{"formula": "α-AlF3 (01-12) surface with one additional AlF3 unit on it", "case": "reaction Al(NMe2)2* + F* + HNMe2(g) → Al(NMe2)3* + HF(g) at the added Al atom (originally bonded to 5 F), 1.92 nm² slab cell", "xc": "RPBE//r2SCAN+rVV10", "remark": "not checked against measurements", "reaction energy of ligand uptake [eV]": 1.63}
{"formula": "clean a-HfO2", "case": "reaction Hf(hfac)2* + Hhfac(g) → Hf(hfac)3* + H* (on O) at a top Hf atom (originally bonded to 5 O), 1.19 nm² slab cell", "xc": "rev-vdW-DF2//r2SCAN+rVV10", "remark": "not checked against measurements; a state may be metastable; crowded by its periodic images; one patch of a glass that a learned potential made", "reaction energy of ligand uptake [eV]": -1.37}
{"formula": "bare α-Al2O3(0001)", "case": "reaction Al(Me2amd)* + H(Me2amd)(g) → Al(Me2amd)2* + H* (on O) (Me2amd = N,N'-dimethylacetamidinate) at a top Al atom (originally bonded to 3 O), 1.37 nm² cell", "xc": "ωB97M-V//r2SCAN+rVV10", "remark": "not checked against measurements; a state may be metastable", "reaction energy of ligand uptake [eV]": -2.96}
{"formula": "F-terminated β-Ga2O3(010) (11.6 F/nm²)", "case": "reaction Ga* + F* + Hdmae(g) → Ga(dmae)* + HF(g) (dmae = 2-dimethylaminoethoxide) at a top Ga atom (originally bonded to 3 F and 2 O), 1.37 nm² slab cell", "xc": "ωB97M-V//r2SCAN+rVV10", "remark": "not checked against measurements; the surface is metastable, as it has a lower form", "reaction energy of ligand uptake [eV]": -1.70}
{"formula": "amorphous-phase HfF4", "case": "reaction Hf(OCH3)* + F* + CH3OH(g) → Hf(OCH3)2* + HF(g) at a top Hf atom (originally bonded to 6 F), 1.39 nm² slab cell", "xc": "HSE06-D3(BJ)//r2SCAN+rVV10", "remark": "not checked against measurements; one site of one small amorphous model", "reaction energy of ligand uptake [eV]": 0.07}
{"formula": "(100)-oriented β-ZrF4 surface", "case": "reaction ZrI3* + F* + HI(g) → ZrI4* + HF(g) at a top Zr atom (originally bonded to 6 F), 1.54 nm² slab cell", "xc": "RPBE//r2SCAN+rVV10", "remark": "not checked against measurements", "reaction energy of ligand uptake [eV]": -0.10}
{"formula": "bare (-111) surface of monoclinic ZrO2", "case": "reaction Zr(HCOO)3* + HCOOH(g) → Zr(HCOO)4* + H* (on O) at a top Zr atom (originally bonded to 6 O), 1.33 nm² slab cell", "xc": "HSE06-D3(BJ)//r2SCAN+rVV10", "remark": "not checked against measurements; a state may be metastable", "reaction energy of ligand uptake [eV]": -1.07}
{"formula": "β-ZrF4(100) bearing one additional ZrF4 unit", "case": "reaction Zr* + F* + HNMe2(g) → Zr(NMe2)* + HF(g) at the added Zr atom (originally bonded to 6 F), 1.54 nm² slab cell", "xc": "HSE06-D3(BJ)//r2SCAN+rVV10", "remark": "not checked against measurements", "reaction energy of ligand uptake [eV]": 0.69}